Formula; Case; Functional; Remark; Result
Ge(111), with one H on each top Ge atom; etch step (*Ge)GeBr3 + H(g) → *Ge• + GeHBr3(g) (H• breaking the last Ge-Ge back bond), 1.25 nm² cell; r2SCAN+rVV10; "this method missed its lab check on barriers; no saddle was found; semilocal DFT tends to lower or remove radicals' barriers"; "activation barrier relative to the initial state 0.00 eV; effective barrier including desorption, defined as the largest rise from any state to a later state 0.39 eV"
hydroxylated α-cristobalite SiO2(101) with 4.9 single silanols per nm²; "reaction O-Sb(OEt)2* + Sb(SiMe3)3 → O-Sb(OEt)(Sb(SiMe3)2)* + SiMe3(OEt) (ligand swap with a co-reactant; following O-H* + Sb(OEt)3 → O-Sb(OEt)2* + EtOH; the grafted Sb is bonded to one O of the surface), 1.63 nm² cell"; rev-vdW-DF2//r2SCAN+rVV10; not checked against measurements; "activation energy from the adsorbed state 1.20 eV; transition-state energy relative to the separated reactants 0.42 eV; reverse activation energy from the adsorbed products 0.92 eV"